Computed values

clean aluminum (111) surface, ordered monolayer of the carboxylic acid C5H10O2 (R-COOH → RCOO* + ½ H2, R = butyl), packing density 3.63 molecules/nm², 1 per supercell / rev-vdW-DF2 (remark: this kind of calculation missed its lab check; such tilts were far too large) / tilt of the tails from the surface normal 73 degrees
bare rutile TiO2(110), ordered monolayer of the phosphonic acid C12H11O3P (R-PO(OH)2 → RPO3H* + H*, R = biphenyl-4-yl, H* on a surface anion), 2.61 molecules per nm², 1 per cell / rev-vdW-DF2 (remark: this kind of calculation missed its lab check; sensitive to the slab's thickness; such tilts were far too large) / tilt of the tails from the surface normal 55 degrees